First-principles data

LDA (VWN) predicts that a sheet of FeBr2 (+1% biaxial strain in its plane) has a D(E) averaged from about 0.2 eV below to about 0.2 eV above E_F of 0.987 states/eV per atom, a spin polarization near the Fermi level of -100 % and a highest spin magnetic moment among all atomic sites of 3.436 μ_B.